beta-Si3N4, Mg substitutional on Si (MgSi), charge 0, spin 1, about Cs symmetry, nucleus: Mg with 4 N at 1.91 to 2.02 Å, part of the defect, 1.98 Å from the atom with the most spin by DD-PBE0 on HSE06 geometries -> Voronoi atomic spin population ρ -0.002 electrons
monoclinic HfO2 in P21/c, interstitial Fe, charge +2, spin 2, about Ci symmetry, nucleus: O with 4 Hf at 2.17 to 2.28 Å, 2.57 Å from the atom with the most spin, mean of 2 alike by r2SCAN on HSE06 geometries -> Voronoi atomic spin population ρ 0.028 electrons
zinc-blende SiGe, Ge vacancy (VGe), an ordered alloy, charge -2, spin 1, about D2d symmetry, nucleus: Ge with 4 Si at 2.40 to 2.43 Å, 2.43 Å from the atom with the most spin, mean of 8 alike by DFT-HSE06 (remark: a lower, rearranged state exists; the state is in doubt) -> Voronoi atomic spin population ρ 0.022 electrons, N_s↑ − N_s↓ in the atom's PAW sphere 0.001 electrons, site-projected net spin of p character (PAW sphere) 0.008 electrons, d contribution to the site's PAW-sphere spin magnetisation 0.002 electrons
α-quartz SiO2 in P3221, Hf on Si's site next to interstitial O, charge -1, spin 1/2, about C1 symmetry, nucleus: Si with 4 O at 1.59 to 1.63 Å, 2.96 Å from the atom with the most spin by r2SCAN on HSE06 geometries -> Voronoi atomic spin population ρ 0.000 electrons